Calculated properties

formula; case; functional; remark; transition level above valence band of 4H-SiC (+2/+1) [eV]; transition level below conduction band of 4H-SiC (+2/+1) [eV]; transition level above valence band of amorphous SiO2 (+2/+1) [eV]; transition level below conduction band of amorphous SiO2 (+2/+1) [eV]; transition level above valence band of 4H-SiC (+1/0) [eV]; transition level below conduction band of 4H-SiC (+1/0) [eV]
Si vacancy near the interface of SiO2 on the polar faces of 4H-SiC (model 4); 3.8 Å into the 4H-SiC from interface 2, the C face, (000-1), of 4H-SiC against SiO2, at a site bonded to 4 C; HSE06 hybrid DFT; "one site in one model; the defect moves or rebonds away from this site; this method missed its lab check"; 1.27; 1.87; 3.78; 3.69; 2.00; 1.13